Computed values

Calculations on O on C's site next to a vacancy of C in 4H-SiC (space group P63mc) (4H polytype, charge -1, spin 1/2, on the hexagonal site of C and the quasi-cubic site of C, about Cs symmetry, nucleus: C with 4 Si at 1.84 to 2.19 Å, 2.19 Å from the atom with the most spin, mean of 2 alike) with PBEsol on HSE06 geometries yield a ¹³C Fermi contact term a of 55.0 MHz, an anisotropic ¹³C HFC A_aniso (A∥ = A_iso + 2A_aniso) of 3.95 MHz and a Voronoi spin population of the atom of 0.056 electrons.